amorphous SiO2 with 4.1 OH per nm², etch step (*O)SiF3 + HF(g) + NH3(g) → *OH + NH3(g) + SiF4(g) (HF breaking the last Si-O back bond, with NH3 as the proton's relay; once the site has reacted with 2 HF), at a site where one Si atom starts bonded to F at 1.57, F at 1.57, F at 1.57, O at 1.59 Å, 1.45 nm² cell / r2SCAN+rVV10 (remark: not checked against measurements; one patch of a glass that a learned potential made; one site of one small amorphous model; the surface is metastable, as it has a lower form) / E$_{des}$,total (both gaseous products): 1.03 eV